Nb2Ni in I4/mcm / vdW-DF3-opt1 / N(E) within ~0.2 eV of E$_{F}$: 1.211 states/eV per atom
AsCaPPd$_{2}$ in #107, (100) slab, slab thickness = 6.3 Å / r2SCAN+D3(BJ) / surface energy: 1.27 J/m^2
Heusler AlCo$_{2}$Nb in #225, substitutional Cd on the Co site (Cd$_\text{Co}$), dopant: Cd, 25% / GGA-PBEsol / N(E) within ~0.4 eV of E$_{F}$: 0.716 states/eV per atom / DOS spin polarization near E$_{F}$: -15.03 % / cell spin magnetic moment: 1.819 μ_B / maximum spin magnetic moment on a single atom: 0.940 μ_B
CoSi$_{2}$Zr$_{3}$ in #62, (100) slab, slab thickness = 10.5 Å / r²SCAN / workfunction: 3.98 eV
As$_{3}$Ge$_{2}$Mg$_{2}$P in #5 / PET-OMat-S (machine-learned potential) / Hill-averaged shear modulus G$_{H}$: 27.65 GPa / isotropic Young's modulus in the Voigt–Reuss–Hill (VRH) scheme: 70.70 GPa / Poisson's ratio ν$_{H}$ in the Hill approximation: 0.279 / speed of sound (longitudinal, polycrystalline): 4.890 km s⁻¹ / polycrystalline shear wave velocity: 2.709 km s⁻¹ / Debye temperature from elastic constants: 308.2 K
MoRh2Al in P4/mmm, (110) surface, 4.0 Å film / vdW-DF-cx / workfunction: 4.84 eV
Ga4Al2BP7 in R3m, neutral B-on-P antisite (site 1 of 7), 56-atom cell, from the pure elements / DFT-LDA (remark: doubtful: it includes the strain energy of another functional's geometry) / formation energy E$_{f}$: 2.69 eV
Fe$_{11}$Si$_{5}$ in #221, substitutional Li on the Si site (Li$_\text{Si}$) (site 2 of 3), 1/10 substitution / GGA-PBEsol / N(E) within ~0.4 eV of E$_{F}$: 0.827 states/eV per atom / DOS spin polarization near E$_{F}$: 38.51 % / cell spin magnetic moment: 21.41 μ_B / maximum spin magnetic moment on a single atom: 2.455 μ_B
Al$_{4}$Co$_{5}$W in #123, (110) slab, slab thickness = 3.9 Å / r²SCAN / net magnetic moment μ: 0.55 μB/atom
HfNi9Si2 in P4/mmm, neutral Ni vacancy (site 2 of 4), 48-atom cell / r²SCAN / N(E) within ~0.4 eV of E$_{F}$: 0.545 states/eV per atom
Cd$_{2}$MgO$_{6}$Sn$_{3}$ in #1, substitutional N on the O site (N$_\text{O}$) (next to 2 Cd and 2 Sn), 1/12 substitution / r2SCAN+D3(BJ) / a: 5.505 angstrom / unit-cell parameter b: 5.457 angstrom / lattice constant c: 7.921 angstrom / mean dopant–neighbour distance over the 4 closest atoms: 2.175 angstrom / ΔV/V (per-atom volumes): 0.018 %
MgPd4In3 in I4/mmm, neutral Pd-on-Mg antisite, 32-atom cell / r2SCAN+D3(BJ)-ATM / N(E) within ~0.4 eV of E$_{F}$: 0.341 states/eV per atom